Simulation summary

With r²SCAN, we obtain for ScSrBaO4 (space group #107) a shortest Sc–O bond length of 2.06 Å, a shortest Ba–O bond length of 2.51 Å and a shortest Sr–O bond length of 2.56 Å.
Calculations on AuCa2Ge2Si (space group #69) with r²SCAN yield a shortest Ge–Si bond length of 2.37 Å, a shortest Au–Si bond length of 2.38 Å, a shortest Ca–Au bond length of 3.23 Å and a shortest Ca–Ge bond length of 3.23 Å.
Calculations on Zn2CuMg8 (space group #12) with r²SCAN yield a shortest Mg–Cu bond length of 2.67 Å and a shortest Mg–Zn bond length of 2.75 Å.
Calculations on SnRb3Sb3 (space group #8) with r²SCAN+rVV10 yield a Sb–Sb nearest-neighbor distance of 2.88 Å, a shortest Sn–Sb bond length of 2.88 Å, a shortest Rb–Sn bond length of 3.68 Å and a shortest Rb–Sb bond length of 3.71 Å.
Calculations on ordered SnTe0.2S0.8 (space group #12) with r²SCAN+rVV10 yield a shortest Sn–S bond length of 2.70 Å and a shortest Sn–Te bond length of 3.07 Å.
Calculations on Ga4AuPt3Y2 (space group #115) with r²SCAN yield a shortest Pt–Ga bond length of 2.42 Å, a shortest Au–Ga bond length of 2.55 Å and a shortest Y–Pt bond length of 3.20 Å.
Calculations on In4Mg4La3 (space group #71) with r²SCAN yield a shortest Mg–In bond length of 2.89 Å and a shortest La–In bond length of 3.40 Å.
With r²SCAN, we obtain for AgAu5 (space group P4/mmm) a shortest Ag–Au bond length of 2.91 Å and an Au–Au nearest-neighbor distance of 2.91 Å.
Calculations on ScMnRu2 (space group P4/mmm) with r²SCAN yield a shortest Mn–Ru bond length of 2.68 Å and a shortest Sc–Ru bond length of 2.68 Å.
Calculations on V3MnGa2C2 (space group P3m1) with r²SCAN yield a shortest Mn–C bond length of 2.00 Å, a shortest V–C bond length of 2.00 Å, a shortest Mn–Ga bond length of 2.67 Å and a shortest V–Ga bond length of 2.68 Å.
With r²SCAN, we obtain for Li2SiF6 (space group P42/mnm) a shortest Si–F bond length of 1.69 Å and a shortest Li–F bond length of 1.99 Å.
Calculations on RbGdFeO3 (space group P21/m) with r²SCAN+U yield a shortest Fe–O bond length of 1.96 Å, a shortest Gd–O bond length of 2.32 Å and a shortest Rb–O bond length of 3.02 Å.
Calculations on Nb6MnFe (space group I4/mmm) with r²SCAN yield a shortest Nb–Fe bond length of 2.75 Å, a shortest Nb–Mn bond length of 2.75 Å and a Nb–Nb nearest-neighbor distance of 2.80 Å.
Calculations on ZnPtLaCa (space group #38) with r²SCAN yield a shortest Pt–Zn bond length of 2.72 Å, a shortest La–Pt bond length of 3.03 Å and a shortest Ca–Zn bond length of 3.08 Å.
With r²SCAN, we obtain for AgTaO3 (space group P4/mbm) a shortest Ta–O bond length of 1.98 Å and a shortest Ag–O bond length of 2.55 Å.
With r²SCAN+rVV10, we obtain for MoTe2 (space group #12) a shortest Mo–Te bond length of 2.69 Å.
With r²SCAN, we obtain for Ru4NiSc5 (space group #123) a shortest Sc–Ru bond length of 2.71 Å and a shortest Sc–Ni bond length of 2.76 Å.
Calculations on SnPtSc (space group #189) with r²SCAN yield a shortest Pt–Sn bond length of 2.72 Å and a shortest Sc–Pt bond length of 2.92 Å.
With r²SCAN+rVV10, we obtain for AuTeSe4 (space group C2/m) a Se–Se nearest-neighbor distance of 2.41 Å, a shortest Au–Se bond length of 2.60 Å and a shortest Te–Se bond length of 2.82 Å.
Calculations on PdRbH3 (space group #194) with r²SCAN yield a shortest Pd–H bond length of 1.80 Å and a shortest Rb–H bond length of 3.03 Å.
With r²SCAN, we obtain for Mn2La3N5 (space group #71) a shortest Mn–N bond length of 1.97 Å and a shortest La–N bond length of 2.54 Å.
With r²SCAN, we obtain for Au3Pd2Gd (space group #44) a shortest Pd–Au bond length of 2.69 Å and a shortest Gd–Pd bond length of 3.13 Å.
Calculations on Mg2SrBaGe2 (space group #99) with r²SCAN yield a shortest Mg–Ge bond length of 2.82 Å, a shortest Sr–Ge bond length of 3.39 Å and a shortest Ba–Ge bond length of 3.43 Å.
With r²SCAN, we obtain for Ba5Ga5Bi (space group P-6m2) a Ga–Ga nearest-neighbor distance of 2.68 Å, a shortest Ba–Ga bond length of 3.45 Å and a shortest Ba–Bi bond length of 3.48 Å.